Within r²SCAN, a pair of substitutional Co and Mn atoms on the Cu sublattice of copper (Cu) [Fm-3m, cubic] (108-site supercell, 4.38 Å apart on lattice sites 4.37 Å apart, 2 shared host neighbours, parallel moments) is found to have a change in relaxation volume upon pair formation of -0.2 Å^3, a maximum host-atom displacement of 0.03 Å, a Co Bader charge of 0.19 e, a shortest cobalt-copper distance of 2.52 Å, an off-center displacement of Co of 0.01 Å and a Mn Bader charge of 0.72 e.
The interstitial-substitutional O-S pair (S on the Ru site) in ruthenium (Ru) [P63/mmc, hexagonal] (96-atom host supercell, defects separated by 3.34 Å, no host atom adjacent to both, 4 ruthenium atoms next to the oxygen) was studied in r²SCAN, where its change in relaxation volume upon pair formation equals 0.3 Å^3, its maximum host-atom displacement equals 0.41 Å, its O Bader charge equals -0.97 e, its shortest oxygen-ruthenium distance equals 1.87 Å, its S Bader charge equals -0.55 e and its shortest sulfur-ruthenium distance equals 2.31 Å.